With PBE, we obtain for GeLi8O8Si (space group Amm2) (under uniaxial strain of +0.5% in the [010] direction) a hole effective mass (harmonic mean over directions) of 2.904 m_e, a strain-induced change in total energy of 0.068 meV atom⁻¹ and a uniaxial tensile stress (negative in compression) of 0.706 GPa.